Simulation summary

We ran optB88-vdW//r²SCAN+rVV10 on bis(2,4-dimethylpentadienyl)ruthenium adsorbed on clean copper (111) surface (A = 1.48 nm² per cell) (remark: not checked against measurements) and found that its E$_{ads}$ of the molecule (negative = bound) is -1.01 eV.